Computed values

compound; symmetry; case; method; result
Cs3Co2O5; Pm; -; r2SCAN+U; "density 4.80 g/cm³; energy above competing phases 20 meV/atom"
NdTc2Si2; I4/mmm; no spin; DFT-r2SCAN; "density 7.39 g/cm³; states at Fermi level 0.935 per eV per atom"
Ba1 Ca1 Mg4 Sb4; P3̄m1; -; DFT-HSE06; calculated least direct gap 2.03 eV
Ba1 Ni4 Se6; C2/m; -; DFT-r2SCAN; volume 22.4 Å³/atom
V2O3; Ibca; -; a test of r2SCAN+U's magnetic order (no splitting calculated); mean altermagnetic splitting in HSE06 0.000 eV
CuReO4; I-4; species: H2O; DFT-r2SCAN; "energy given off on taking up H2O 0.68 eV per molecule; mass that the first step takes up as H2O 11.5 %"
Mo1 Pt2 W1; Pmm2; -; DFT-r2SCAN; "density 18.31 g/cm³; cohesive energy 6.54 eV/atom; states at Fermi level 0.65 per eV per atom"
K4Na4O(O2)3; P-6m2; -; DFT-r2SCAN; volume 15.6 Å³/atom